Computed values

Q: What does rev-vdW-DF2 give for cubic TiBr4 (remark: on a k-mesh that can miss the band edges)?
A: The theoretical band gap is 2.63 eV.

Q: What does ωB97M-V//ωB97X-D3(BJ) give for the gas-phase dissociative ionization e⁻ + SnH3(SiMe3) → SnH2(SiMe3) + H⁺ + 2 e⁻ (remark: not checked against measurements)?
A: The E_th (thermochemical, 0 K) is 16.57 eV.

Q: What does ωB97M-V/SMD//B3LYP-D4 give for the oxidation of the Si–H bond in the silicon cluster model Si(SiH3)2(OH)–H by aqueous H2O2 (with 3 extra explicit solvent waters and 1 molar etchant, an alternative (concerted oxidation) to the lowest-lying pathway found) (remark: this method missed its lab check; probably too high, as this functional overestimates saddles with a long O-O bond)?
A: The maximum Gibbs energy rise from the reactants or any minimum to a later transition state at 25 °C is 166.4 kJ/mol.

Task: estimate the rev-vdW-DF2 result for P in place of one Si atom 4.6 Å below the Si/Ti-terminated C54-TiSi2(131) surface (axes a < b < c).
Answer: height of P relative to the top atomic plane of the clean surface -4.56 Å, P displacement from the ideal lattice site 0.03 Å, d_min(P–Ti) 2.50 Å, d_min(P–Si) 2.55 Å, net Bader charge of P -1.05 e and largest host-lattice atomic displacement u_max 0.07 Å

Task: estimate the DFT (r2SCAN) result for an H atom (neighbours Zn at 1.61 Å (which has 4 O), In at 2.05 Å (5 O); nearest O at 2.49 and 2.54 Å) at an O vacancy holding one H (charge -1; as H on metal; the missing O was bonded to 3 In and 1 Zn; nearest metals In at 1.9 Å, In at 2.2 Å, In at 2.2 Å, In at 2.4 Å and Zn at 2.9 Å) in amorphous InGaZnO_x (In/Ga/Zn molar ratio 4/2/3) (remark: such values missed their lab check, which had only other elements; a learned potential made the glass; it may ionize in a larger cell; metals trap two of the electrons, and in HSE06 such forms are almost never as stable as charge +1).
Answer: ²H C_Q 0.064 MHz and EFG asymmetry parameter η 0.11

Task: estimate the r2SCAN on r2SCAN+rVV10 geometries result for a freestanding HfO2 membrane with (001) faces and 6 cation layers, derived from the polar oIII polymorph (Pca2_1) (polar axis ∥ c, H2O coverage of 1 per 26 Å² cell on each face, face signs from as-cut P) (remark: not checked against measurements).
Answer: ΔE_bulk of the parent phase relative to the m-phase (P21/c) 61.7 meV per cation

Task: estimate the r2SCAN + Landauer transport result for the Σ9(11 11 -1)/(-1-11)[1-10] asymmetric tilt GB in fcc Cu (remark: this method missed its lab check).
Answer: resistance–area product (RA) 0.234 fΩ m², ⟨R⟩ for electrons impinging from the (11 11 -1) grain 23.0 %, ⟨R⟩ for electrons impinging from the (-1-11) grain 19.2 % and Landauer conductance per unit area 0.9020 ×10¹⁵ S/m²

Q: What does transition-state theory with Eckart tunneling on CCSD(T)//ωB97X-D3(BJ) give for the gas-phase addition WOCl4 + H2O → W(OH)2Cl4 (remark: not checked against measurements; may be far slower at low pressure; its basis overbinds saddles with such heavy atoms, so the barrier is probably too low)?
A: The log10 k at 100 °C (high-pressure limit, k in cm³ molecule⁻¹ s⁻¹) is -26.8, the log10 k at 200 °C (high-pressure limit, k in cm³ molecule⁻¹ s⁻¹) is -24.1, the log10 k at 300 °C (high-pressure limit, k in cm³ molecule⁻¹ s⁻¹) is -22.2 and the log10 k at 400 °C (high-pressure limit, k in cm³ molecule⁻¹ s⁻¹) is -20.8.

Task: estimate the optB86b-vdW result for a parallel two-layer stack with ZrSe2 (AbC) below and SnSe2 (AbC) above (stacking notation starts at the bottom, capitals mark anions, common in-plane lattice imposed on the layers) (remark: not checked against measurements; sensitive to the choice of valence shells).
Answer: vertical distance between the nearest atomic planes of adjacent layers 2.976 Å

Q: What does optB88-vdW//rev-vdW-DF2 give for the elementary step CCHC(O)CHCCHC* + * → CCHCCHCO* + CHC* on Ru(0001) (remark: not checked against measurements)?
A: The Δ_rE for separately adsorbed species is 0.18 eV.

Task: estimate the r2SCAN on HSE06 geometries result for the C_O-N_O associate in corundum (Al2O3) (charge +1, spin 1, about C1 symmetry, nucleus: Al with 5 O at 1.84 to 2.00 Å and 1 C at 2.14 Å, 2.14 Å from the atom with the most spin) (remark: the ground state is unsure; the isotropic part lacks core polarization).
Answer: isotropic ²⁷Al HFCC 55.7 MHz and axial hyperfine coupling constant b of ²⁷Al with A∥ = a + 2b 6.22 MHz

Q: What does hybrid DFT (HSE06) give for an O_N center in AlN (chemical potentials referenced to the elemental phases) (remark: not checked against measurements)?
A: The formation energy ΔE_f with the Fermi level at the center of the bandgap is -2.11 eV, the most stable charge state with the Fermi level at midgap is 1 e and the defect formation energy ΔH_D,q (q = +1, E_F = E_V) is -4.91 eV.

Task: estimate the PBEsol on rescaled r2SCAN geometries result for a free-standing wire, 0.58 nm across and running along [100], of cubic RuAl (space group Pm-3m) (6-atom Al3Ru3 repeat unit) (remark: not checked against measurements).
Answer: formation energy per atom relative to the parent bulk crystal at 0 K 1.673 eV/atom and excess energy normalized by the nominal surface area at 0 K 2.96 J m⁻²

Q: What does DFT (r2SCAN) give for an In atom (bonded to 5 O; 3.95 Å from the defect) at an O vacancy (charge +2; the missing O was bonded to 4 In; nearest metals In at 2.2 Å, In at 2.4 Å, In at 2.4 Å, In at 2.7 Å and In at 4.0 Å) in In2O3 (amorphous) (remark: such values missed their lab check, which had only other elements; a learned potential made the glass; the sign means little, as η is near 1)?
A: The ¹¹⁵In quadrupolar coupling constant C_Q is 134 MHz and the EFG asymmetry parameter η is 0.92.

Task: estimate the rev-vdW-DF2 result for the band of the Si-O stretch of OH bonded to Si (mixed with the bend of OH bonded to Si; motion of the slab's own bonds; 3 modes per cell) at the reacting site before the step O-H* + SiPh(OMe)3 → O-SiPh(OMe)2* + MeOH on hydroxylated α-cristobalite SiO2(101) (single silanols, 4.9 OH/nm²) (1.6 nm² surface cell) (remark: such values missed their lab check in r2SCAN+rVV10).
Answer: mean harmonic wavenumber weighted by IR intensity 881 cm^-1

Q: What does LAK on r2SCAN geometries give for an In atom (bonded to 6 O; 3.64 Å from the defect) at interstitial H (charge -1; as a hydroxyl; nearest metals Zn at 2.0 Å, In at 2.4 Å, In at 2.7 Å, In at 2.7 Å and In at 3.0 Å) in a-In-Zn-O (cation ratio In:Zn = 1:1) (remark: such values missed their lab check, which had only other elements; a learned potential made the glass; metals trap two of the electrons, and in HSE06 such forms are almost never as stable as charge +1)?
A: The ¹¹⁵In quadrupolar coupling constant C_Q is -122 MHz.